Calculated properties

| compound | symmetry | case | theory | conduction band minimum below the vacuum level [eV] |
|---|---|---|---|---|
| GaIn₄P₄Sb(100) surface | Imm2, no. 44 | 4.2 Å film | HSE12s+SOC | 3.82 |